First-principles data

According to ωB97M-V//PBE0-D3(BJ), the gas-phase reaction Si(NHMe)4 → SiH(NHMe)3 + HN=CH2 (remark: not checked against measurements) has a reaction enthalpy at 298 K of 180.3 kJ/mol, a Gibbs energy of reaction at 298 K and 1 bar of 126 kJ/mol, a Gibbs energy of reaction at 500 K and 1 bar of 89 kJ/mol and a Gibbs energy of reaction at 700 K and 1 bar of 53 kJ/mol.